[r2SCAN on HSE06 geometries] monoclinic HfO2 (P21/c), Mg on Hf's site next to Sc on Hf's site, charge 0, spin 1/2, about C1 symmetry: net spin on all the Hf atoms = -0.01 electrons, net spin on all the Mg atoms = 0.00 electrons, net spin on all the O atoms = 1.02 electrons, net spin on all the Sc atoms = -0.01 electrons